Ni2MnCu in #15 by DFT (r2SCAN) (remark: not the ground state; doubtful: the cell and its end members may not have kept one structure) -> mixing energy relative to NiCu and NiMn in the Pmmn structure -227.4 meV/atom
Ga2AlPAs2 in #119, (001) in-plane biaxial strain of +0.8% by DFT (r2SCAN) -> unit-cell parameter a 3.991 Å, c 16.66 Å, D_calc 4.345 g cm⁻³, mean nearest-neighbor separation 2.421 Å, shortest bond length from As to its first coordination sphere 2.448 Å, distance from As to its farthest first-shell neighbor 2.452 Å
InAlN2 in #31, uniaxial strain ∥ [010]: +1.6%, transverse dimensions constant by DD-r2SCANH -> calculated band gap E_g 2.40 eV; vs lab value: Al0.5In0.5N (alloy, wurtzite, P63mc): optical gap = 2.56 eV (film, sputtered on sapphire, degenerate n-type 10^20-10^21 cm-3, Burstein-Moss shifted)
HfNb2O7 in #205 by DFT (r2SCAN) (remark: without LO-TO splitting) -> highest-frequency Γ mode without LO–TO splitting 998 cm-1
GaTeS in #63, external pressure of 4.5 GPa by hybrid DFT (HSE06) -> volume 21.6 A^3/atom
GaAlB2P4 in Pm, -1.6% biaxial strain in the (100) plane by hybrid DFT (HSE06) -> distance from P to its farthest first-shell neighbor 2.329 Å, ε_⊥ (normal to the (100) plane) 0.711 %
LiMg3Zn6Al2 in R3m by hybrid DFT (HSE06) -> volume 17.0 A^3/atom
La3FeNiAu2 in Cm by hybrid DFT (HSE06) (remark: not the ground state) -> calculated band gap E_g 0.00 eV
τ-manganese aluminum in #123 by DFT (r2SCAN) -> DOS near E_F (about ±0.2 eV) 0.512 states/eV per atom, avg. Fermi velocity v_F 5.396 10⁵ m/s, spin polarization ratio near the Fermi energy -44.79 %, max. atomic spin moment m_s 2.888 Bohr magnetons; vs lab value: MnAl (τ, P4/mmm): ordered moment = 1.94 μB (for Mn)
EuLaPd2Sb2 in #164 by DFT (r2SCAN) -> total magnetic moment per atom 1.13 μ_B/atom
MgZn4Se4Te in Cm by hybrid DFT (HSE06) -> min. optical phonon freq. at Γ (imag. as negative) 54.60 cm-1
Zr4Ta4CuAu3 in #107 by EAM (force field) (remark: doubtful: it relaxed to a cell whose proportions differ from the given one's by over 8%) -> Hill shear modulus 40.80 GPa, modulus of elasticity (Hill average) 111.7 GPa, elastic tensor component C11 212.7 GPa, elastic tensor component C12 89.76 GPa, elastic tensor component C13 126.0 GPa, elastic tensor component C33 168.6 GPa
stannite Cu2CdSiTe4 in I-42m, +1.5% biaxial strain in the (001) plane by B3LYP+SOC (remark: without LO-TO splitting) -> highest-frequency Γ mode without LO–TO splitting 334 cm-1
HfNiGe2 in #129 by hybrid DFT (HSE06) -> volume 15.8 A^3/atom
CaAuCu4 in F-43m by DFT (r2SCAN) -> volume 14.8 A^3/atom
Pt2CuAl in #123 by DFT (PBEsol) -> volume 13.6 A^3/atom